Calculations on the coincidence interface of Al(111) with N-terminated TiN(111) (domain-matched at 13:12 surface unit cells, 16.1° twist, TiN carrying strains of -1.7% and -1.7%) with RPBE (remark: not checked against measurements; an idealized interface; the clean interface may be only metastable) yield a work of cleaving inside the Al, leaving its interfacial layer attached of 1.77 J m⁻².